Simulation summary

| Formula | Symmetry | Functional | Result |
|---|---|---|---|
| Y5NiS4 | C2/m | DFT-r2SCAN | states at the Fermi level per eV per atom of its element (Y 4d) 0.73; states at the Fermi level per eV per atom of its element (Ni 3d) 0.24; states at the Fermi level per eV per atom of its element (S 3p) 0.076 |
| In12SnBi7 intermetallic | No. 148 | r²SCAN+rVV10 | states at the Fermi level per eV per atom of its element (In 5s) 0.10; states at the Fermi level per eV per atom of its element (In 5p) 0.20; states at the Fermi level per eV per atom of its element (Sn 5s) 0.11; states at the Fermi level per eV per atom of its element (Sn 5p) 0.25; states at the Fermi level per eV per atom of its element (Bi 6s) 0.026; states at the Fermi level per eV per atom of its element (Bi 6p) 0.55 |
| Ba6Pd2TlBr3 | C2/m | r²SCAN+rVV10 | states at the Fermi level per eV per atom of its element (Ba 5d) 0.58; states at the Fermi level per eV per atom of its element (Pd 4d) 0.026; states at the Fermi level per eV per atom of its element (Tl 6s) 0.012; states at the Fermi level per eV per atom of its element (Tl 6p) 0.98; states at the Fermi level per eV per atom of its element (Br 4p) 0.034 |
| PdCuZn2 intermetallic | No. 123 | DFT-r2SCAN | states at the Fermi level per eV per atom of its element (Pd 4d) 0.23; states at the Fermi level per eV per atom of its element (Cu 3d) 0.12; states at the Fermi level per eV per atom of its element (Zn 3d) 0.008 |
| U2Mn2C3 (uranium manganese carbide) | No. 12 | DFT-r2SCAN | states at the Fermi level per eV per atom of its element (U 6d) 0.22; states at the Fermi level per eV per atom of its element (U 5f) 1.41; states at the Fermi level per eV per atom of its element (Mn 3d) 0.52; states at the Fermi level per eV per atom of its element (C 2p) 0.067 |
| LaRhPtIn intermetallic | No. 164 | DFT-r2SCAN | states at the Fermi level per eV per atom of its element (La 5d) 0.62; states at the Fermi level per eV per atom of its element (La 4f) 0.053; states at the Fermi level per eV per atom of its element (Rh 4d) 0.42; states at the Fermi level per eV per atom of its element (Pt 5d) 0.17; states at the Fermi level per eV per atom of its element (In 5s) 0.052; states at the Fermi level per eV per atom of its element (In 5p) 0.46 |
| La2ZnIn3 intermetallic | No. 25 | DFT-r2SCAN | states at the Fermi level per eV per atom of its element (La 5d) 1.11; states at the Fermi level per eV per atom of its element (La 4f) 0.078; states at the Fermi level per eV per atom of its element (Zn 3d) 0.011; states at the Fermi level per eV per atom of its element (In 5s) 0.012; states at the Fermi level per eV per atom of its element (In 5p) 0.27 |
| NiPd3Se4 (nickel palladium selenide) | No. 84 | DFT-r2SCAN | states at the Fermi level per eV per atom of its element (Ni 3d) 0.13; states at the Fermi level per eV per atom of its element (Pd 4d) 0.020; states at the Fermi level per eV per atom of its element (Se 4p) 0.034 |
| Mn5Ru6Si (manganese ruthenium silicide) | No. 71 | DFT-r2SCAN | states at the Fermi level per eV per atom of its element (Mn 3d) 0.42; states at the Fermi level per eV per atom of its element (Ru 4d) 0.65; states at the Fermi level per eV per atom of its element (Si 3p) 0.18 |
| DyRuSi (dysprosium ruthenium silicide) | No. 62 | DFT-r2SCAN | states at the Fermi level per eV per atom of its element (Dy 5d) 0.74; states at the Fermi level per eV per atom of its element (Ru 4d) 0.82; states at the Fermi level per eV per atom of its element (Si 3p) 0.51 |
| La6Sb5Te | C2/m | r²SCAN+rVV10 | states at the Fermi level per eV per atom of its element (La 5d) 0.35; states at the Fermi level per eV per atom of its element (La 4f) 0.045; states at the Fermi level per eV per atom of its element (Sb 5s) 0.001; states at the Fermi level per eV per atom of its element (Sb 5p) 0.061; states at the Fermi level per eV per atom of its element (Te 5s) 0.001; states at the Fermi level per eV per atom of its element (Te 5p) 0.037 |
| Ni(O2)Cl | P-1 | r²SCAN+U+rVV10 | states at the Fermi level per eV per atom of its element (Ni 3d) 0.13; states at the Fermi level per eV per atom of its element (Cl 3p) 0.085; states at the Fermi level per eV per atom of its element (O 2p) 0.59 |
| Ba2PdIr3O12 (barium palladium iridium oxide) | No. 166 | DFT-r2SCAN | states at the Fermi level per eV per atom of its element (Ba 5d) 0.056; states at the Fermi level per eV per atom of its element (Pd 4d) 0.11; states at the Fermi level per eV per atom of its element (Ir 5d) 0.75; states at the Fermi level per eV per atom of its element (O 2p) 0.22 |
| Sr2CaAlGe2 (strontium calcium aluminum germanide) | No. 72 | DFT-r2SCAN | states at the Fermi level per eV per atom of its element (Sr 4d) 0.49; states at the Fermi level per eV per atom of its element (Ca 3d) 0.33; states at the Fermi level per eV per atom of its element (Al 3p) 0.17; states at the Fermi level per eV per atom of its element (Ge 4s) 0.022; states at the Fermi level per eV per atom of its element (Ge 4p) 0.099 |
| YMn6In6 intermetallic | No. 44 | DFT-r2SCAN | states at the Fermi level per eV per atom of its element (Y 4d) 0.62; states at the Fermi level per eV per atom of its element (Mn 3d) 0.76; states at the Fermi level per eV per atom of its element (In 5s) 0.052; states at the Fermi level per eV per atom of its element (In 5p) 0.27 |
| In2BiTe (indium bismuth telluride) | No. 63 | r²SCAN+rVV10 | states at the Fermi level per eV per atom of its element (In 5s) 0.15; states at the Fermi level per eV per atom of its element (In 5p) 0.14; states at the Fermi level per eV per atom of its element (Bi 6s) 0.022; states at the Fermi level per eV per atom of its element (Bi 6p) 0.28; states at the Fermi level per eV per atom of its element (Te 5s) 0.014; states at the Fermi level per eV per atom of its element (Te 5p) 0.19 |
| TiMoIr6 | P4/mmm | DFT-r2SCAN | states at the Fermi level per eV per atom of its element (Ti 3d) 0.20; states at the Fermi level per eV per atom of its element (Mo 4d) 0.27; states at the Fermi level per eV per atom of its element (Ir 5d) 0.31 |
| Ta2Zr4Ge3C3 | No. 15 | DFT-r2SCAN | states at the Fermi level per eV per atom of its element (Zr 4d) 0.53; states at the Fermi level per eV per atom of its element (Ta 5d) 0.59; states at the Fermi level per eV per atom of its element (Ge 4s) 0.030; states at the Fermi level per eV per atom of its element (Ge 4p) 0.29; states at the Fermi level per eV per atom of its element (C 2p) 0.074 |
| CaYIn intermetallic | No. 194 | DFT-r2SCAN | states at the Fermi level per eV per atom of its element (Ca 3d) 0.12; states at the Fermi level per eV per atom of its element (Y 4d) 0.20; states at the Fermi level per eV per atom of its element (In 5s) 0.002; states at the Fermi level per eV per atom of its element (In 5p) 0.083 |
| Hf5Rh4Cu intermetallic | No. 123 | DFT-r2SCAN | states at the Fermi level per eV per atom of its element (Hf 5d) 0.85; states at the Fermi level per eV per atom of its element (Rh 4d) 0.54; states at the Fermi level per eV per atom of its element (Cu 3d) 0.23 |
| ThRhSn intermetallic | No. 189 | DFT-r2SCAN | states at the Fermi level per eV per atom of its element (Th 6d) 0.27; states at the Fermi level per eV per atom of its element (Th 5f) 0.065; states at the Fermi level per eV per atom of its element (Rh 4d) 0.14; states at the Fermi level per eV per atom of its element (Sn 5s) 0.016; states at the Fermi level per eV per atom of its element (Sn 5p) 0.083 |
| CaSc5S6 | C2/m | DFT-r2SCAN | states at the Fermi level per eV per atom of its element (Ca 3d) 0.23; states at the Fermi level per eV per atom of its element (Sc 3d) 0.88; states at the Fermi level per eV per atom of its element (S 3p) 0.058 |
| FeSnOS | P4/nmm | DFT-r2SCAN | states at the Fermi level per eV per atom of its element (Fe 3d) 0.61; states at the Fermi level per eV per atom of its element (Sn 5s) 0.069; states at the Fermi level per eV per atom of its element (Sn 5p) 0.063; states at the Fermi level per eV per atom of its element (O 2p) 0.040; states at the Fermi level per eV per atom of its element (S 3p) 0.11 |
| TiNbS4 (titanium niobium sulfide) | No. 12 | r²SCAN+rVV10 | states at the Fermi level per eV per atom of its element (Ti 3d) 0.67; states at the Fermi level per eV per atom of its element (Nb 4d) 0.96; states at the Fermi level per eV per atom of its element (S 3p) 0.15 |
| Sc5Hf3N8 (scandium hafnium nitride) | No. 166 | DFT-r2SCAN | states at the Fermi level per eV per atom of its element (Sc 3d) 0.31; states at the Fermi level per eV per atom of its element (Hf 5d) 0.34; states at the Fermi level per eV per atom of its element (N 2p) 0.066 |
| CrNi2Pd | P4/mmm | DFT-r2SCAN | states at the Fermi level per eV per atom of its element (Cr 3d) 1.15; states at the Fermi level per eV per atom of its element (Ni 3d) 0.88; states at the Fermi level per eV per atom of its element (Pd 4d) 0.41 |
| Dy5CoSb2 (dysprosium cobalt antimonide) | No. 62 | r²SCAN+rVV10 | states at the Fermi level per eV per atom of its element (Dy 5d) 0.49; states at the Fermi level per eV per atom of its element (Co 3d) 0.25; states at the Fermi level per eV per atom of its element (Sb 5s) 0.004; states at the Fermi level per eV per atom of its element (Sb 5p) 0.058 |
| PdPtCuIn intermetallic | No. 47 | DFT-r2SCAN | states at the Fermi level per eV per atom of its element (Pd 4d) 0.13; states at the Fermi level per eV per atom of its element (Pt 5d) 0.14; states at the Fermi level per eV per atom of its element (Cu 3d) 0.091; states at the Fermi level per eV per atom of its element (In 5s) 0.088; states at the Fermi level per eV per atom of its element (In 5p) 0.23 |
| Rb4TlNp3Se8 | R-3m | r²SCAN+rVV10 | states at the Fermi level per eV per atom of its element (Tl 6s) 0.65; states at the Fermi level per eV per atom of its element (Tl 6p) 0.006; states at the Fermi level per eV per atom of its element (Np 6d) 0.097; states at the Fermi level per eV per atom of its element (Np 5f) 0.60; states at the Fermi level per eV per atom of its element (Se 4p) 0.23 |
| Ca4Bi2Sb (calcium bismuth antimonide) | No. 122 | r²SCAN+rVV10 | states at the Fermi level per eV per atom of its element (Ca 3d) 0.30; states at the Fermi level per eV per atom of its element (Bi 6s) 0.006; states at the Fermi level per eV per atom of its element (Bi 6p) 1.27; states at the Fermi level per eV per atom of its element (Sb 5s) 0.005; states at the Fermi level per eV per atom of its element (Sb 5p) 0.87 |
| Ir4CuAl5 intermetallic | No. 123 | DFT-r2SCAN | states at the Fermi level per eV per atom of its element (Ir 5d) 0.30; states at the Fermi level per eV per atom of its element (Cu 3d) 0.047; states at the Fermi level per eV per atom of its element (Al 3p) 0.067 |
| La2CoIr3Si4 | P-4m2 | DFT-r2SCAN | states at the Fermi level per eV per atom of its element (La 5d) 0.48; states at the Fermi level per eV per atom of its element (La 4f) 0.075; states at the Fermi level per eV per atom of its element (Co 3d) 0.56; states at the Fermi level per eV per atom of its element (Ir 5d) 0.26; states at the Fermi level per eV per atom of its element (Si 3p) 0.18 |